Computed values

formula; system; method; ionization energy [eV]
HfS₂; nanosheet; GGA-PBE; 6.42